First-principles data

| compound | functional | remark | electron barrier [eV] |
|---|---|---|---|
| R-3m Sb(0001) on top of Fm-3m PbS(111) | r2SCAN+rVV10 with HSE06 band edges | this method failed a lab check: a barrier's change between two metals on one substrate | -0.01 |